Simulation summary

Hf2AlN MAX phase
functional: hybrid DFT (HSE06)
bulk modulus in HSE06: 167 GPa
shear modulus in HSE06: 124 GPa
Young's modulus in HSE06: 298 GPa

ThHf2N3 in P-3m1, neutral N vacancy, N-rich
functional: DFT (r2SCAN)
formation energy: 4.0 eV

Nb3Rh7 in Cmmm
functional: r2SCAN+rVV10
shear modulus: 129 GPa
Young's modulus: 335 GPa

(0 0 1)-oriented Sc4TiN4 surface in I4/m
functional: DFT (r2SCAN)
surface energy: 1.4 J/m2

Heusler DyPd2Sn
functional: DFT (r2SCAN)
remark: 4f moments left out
magnetic moment: 0.0 μB/atom

CoAl3 in C2/m
functional: DFT (r2SCAN)
density: 4.07 g/cm³
energy above competing phases: 1 meV/atom
cohesive energy: 4.24 eV/atom
states at Fermi level: 0.24 per eV per atom

scheelite-type yttrium vanadate
functional: DFT (r2SCAN)
shear modulus: 64 GPa
Young's modulus: 169 GPa
experiment: YVO4 (I41/amd): Young's modulus = 133 GPa

Pt2Ga2Al in P-3m1, Cl(i) defect
functional: DFT (r2SCAN)
volume that one added Cl atom takes up: 16.5 Å³
change of the cell's net moment with one Cl atom added: 0.00 μB